First-principles data

monoclinic hafnium(IV) oxide, F incorporated on the O sublattice next to Nb incorporated on the Hf sublattice, charge +1, spin 1/2, on the O site with 3 Hf at a mean 2.08 Å, about C1 symmetry, nucleus: Hf with 7 O at 2.04 to 2.25 Å, 3.56 Å from the atom with the most spin; DD-PBE0 on HSE06 geometries (remark: hardly checked against measurements for such a metal; the isotropic part lacks core polarization); ¹⁷⁷Hf Fermi contact hyperfine interaction: 8.44 MHz; dipolar ¹⁷⁷Hf hyperfine coupling constant T (A∥ = a_iso + 2T): 0.44 MHz